DFT results

Compound  Space group  Method  B$_0$ [GPa]
AlNbO$_3$  P-62m  r²SCAN  206
CsB$_3$C$_2$N$_2$  P-6  r²SCAN  77